- tetragonal SrMg$_2$Hg$_2$ [I4/mmm, No. 139]: r²SCAN lowest optical phonon at the zone centre (negative if imaginary) 49.48 cm⁻¹
- Co2Cu [P2/m]: MACE-MPA-0 (machine-learned potential) lowest optical phonon at the zone centre (negative if imaginary) 106.4 cm⁻¹
- Ni3Pd6Sn2Bi [P3m1]: SevenNet-l3i5 (machine-learned potential) lowest optical phonon at the zone centre (negative if imaginary) 15.06 cm⁻¹
- monoclinic K$_2$SnI$_6$ [P2$_1$/c, No. 14]: PET-OMat-S (machine-learned potential) lowest optical phonon at the zone centre (negative if imaginary) 18.53 cm⁻¹
- orthorhombic Ag$_2$ZnBr$_4$ [Aem2, No. 39]: PET-MAD-S 1.6 (machine-learned potential) lowest optical phonon at the zone centre (negative if imaginary) 10.44 cm⁻¹
- Cs2MoOCl5 [I4mm]: MACE-MPA-0 (machine-learned potential) lowest optical phonon at the zone centre (negative if imaginary) 20.08 cm⁻¹
- orthorhombic Sc$_2$AsSe [Pmmn, No. 59]: HSE lowest optical phonon at the zone centre (negative if imaginary) 94.59 cm⁻¹
- monoclinic Ti$_2$Pd$_7$ [C2/m, No. 12]: EAM (force field) lowest optical phonon at the zone centre (negative if imaginary) 28.83 cm⁻¹
- PdNi6In3Sn2 [P-3m1]: SevenNet-l3i5 (machine-learned potential) lowest optical phonon at the zone centre (negative if imaginary) 33.83 cm⁻¹
- tetragonal Ba$_2$HgSe$_2$F$_2$ [P$\bar{4}$m2, No. 115]: GGA-PBEsol lowest optical phonon at the zone centre (negative if imaginary) 46.27 cm⁻¹
- orthorhombic Hf$_3$NiC [Cmcm, No. 63]: GGA-PBEsol lowest optical phonon at the zone centre (negative if imaginary) 77.48 cm⁻¹
- tetragonal Co$_3$Cu$_5$ [P4/mmm, No. 123]: MACE-MPA-0 (machine-learned potential) lowest optical phonon at the zone centre (negative if imaginary) 68.70 cm⁻¹
- orthorhombic TiPt$_3$Li$_2$ [Cmmm, No. 65]: HSE lowest optical phonon at the zone centre (negative if imaginary) 82.57 cm⁻¹
- tetragonal MnNiGa$_2$ [P4/mmm, No. 123]: MACE-MPA-0 (machine-learned potential) (remark: doubtful: it relaxed to a cell whose proportions differ from the given one's by over 8%) lowest optical phonon at the zone centre (negative if imaginary) 117.4 cm⁻¹
- tetragonal MgAc$_2$O$_4$ [I4/mmm, No. 139]: SevenNet-0 (machine-learned potential) lowest optical phonon at the zone centre (negative if imaginary) 31.71 cm⁻¹
- trigonal In$_2$AgAu$_3$Sn$_3$ [P3m1, No. 156]: PET-OMat-S (machine-learned potential) lowest optical phonon at the zone centre (negative if imaginary) 20.42 cm⁻¹
- monoclinic Sc$_2$Sn$_2$O$_7$ [C2/m, No. 12]: GGA-PBEsol lowest optical phonon at the zone centre (negative if imaginary) -85.03 cm⁻¹
- tetragonal V$_3$NbMn$_2$ [P4/mmm, No. 123]: GGA-PBEsol lowest optical phonon at the zone centre (negative if imaginary) 112.8 cm⁻¹
- orthorhombic Ta$_6$W$_5$Ru [Immm, No. 71]: GGA-PBEsol lowest optical phonon at the zone centre (negative if imaginary) 116.1 cm⁻¹
- tetragonal CaRuAs [P4/nmm, No. 129]: rVV10 lowest optical phonon at the zone centre (negative if imaginary) 125.0 cm⁻¹
- monoclinic Cs$_2$U$_2$O$_7$ [C2/m, No. 12], (001) plane strained biaxially by +0.75%: r²SCAN lowest optical phonon at the zone centre (negative if imaginary) 42.69 cm⁻¹, mean electronic relative permittivity 3.703, long-wavelength refractive index (mean over directions) 1.924
- Hf3AuN [No. 221]: PET-OMat-S (machine-learned potential) lowest optical phonon at the zone centre (negative if imaginary) 77.42 cm⁻¹
- monoclinic Sr$_3$IrC$_3$P$_2$N [Pm, No. 6]: SevenNet-l3i5 (machine-learned potential) lowest optical phonon at the zone centre (negative if imaginary) 34.31 cm⁻¹
- rhombohedral BaLa$_2$Ir [R$\bar{3}$m, No. 166]: GGA-PBEsol lowest optical phonon at the zone centre (negative if imaginary) 25.08 cm⁻¹